HSE06 on r2SCAN geometries gives a Zn atom (bonded to 4 O at 1.89 to 2.15 Å) in low-density a-InGaZnO$_4$ (ρ = 4.75 g/cm³) (quenched sample no. 1, free of defects) (remark: such values missed their lab check; a learned potential made the glass) a nuclear quadrupole coupling constant C_Q of ⁶⁷Zn of 30.0 MHz.